DFT (r2SCAN) run on tetragonal Nb4N5 (space group I4/m, No. 87), (101) surface, N-terminated, with Nb beneath finished: outward relaxation of surface N atoms relative to the slab center = -0.11 Å
DFT (r2SCAN) run on monoclinic Sn3InIr2Ba2 (space group Cm, No. 8), (010) surface, Sn3InIr2Ba2-terminated, with Sn3InIr2Ba2 beneath finished: outward relaxation of surface Ba atoms relative to the slab center = -0.02 Å, outward relaxation of surface Ir atoms relative to the slab center = -0.25 Å, outward relaxation of surface In atoms relative to the slab center = 0.23 Å, outward relaxation of surface Sn atoms relative to the slab center = 0.12 Å